gas-phase ligand exchange MgCp2 + AlH3 → MgHCp + AlH2Cp
functional: ωB97X-D3(BJ)
Mg–C bond distance (reacting bond, first reactant): 2.32 angstrom
Mayer's bond order for the reacting magnesium-carbon bond in the first-listed reactant: 1.33
Mg partial charge in the first reactant (Hirshfeld scheme): 0.49 e
internuclear distance of the reacting Al–H bond in the second reactant: 1.59 angstrom
Mayer bond order of the reacting Al-H bond in the second reactant: 0.95
q$_{Hirshfeld}$(Al) in reactant 2: 0.49 e